DFT results

With DFT-r2SCAN, we obtain for BiSbS$_{2}$O$_{6}$F$_{2}$ in Pm (remark: doubtful: the cell and its end members may not have kept one structure) an alloy formation enthalpy from the P21/m parent compounds BiSO$_{3}$F and SbSO$_{3}$F of 5.449 meV per atom.